First-principles data

Sc2ZrAl6 in P6/mmm
functional: PBEsol
bulk elastic modulus: 97 GPa

ordered InP0.25As0.5Sb0.25 in R3m
functional: MACE-MPA-0 (machine-learned potential)
bulk elastic modulus: 50 GPa

Ta8Al in I4/mmm
functional: PET-OMAD-S (machine-learned potential)
bulk elastic modulus: 177 GPa

ZnSiSb2 in Pna2_1
functional: PBEsol
bulk elastic modulus: 56 GPa

RhIn2 in Fm-3m
functional: LDA
bulk elastic modulus: 118 GPa

Mg2HgPb in Fm-3m
functional: PBEsol
bulk elastic modulus: 49 GPa

ordered In0.2Ga0.4Al0.4As in Imm2
functional: PBEsol
bulk elastic modulus: 67 GPa

Zr2VMo in R-3m
functional: MACE-MPA-0 (machine-learned potential)
bulk elastic modulus: 126 GPa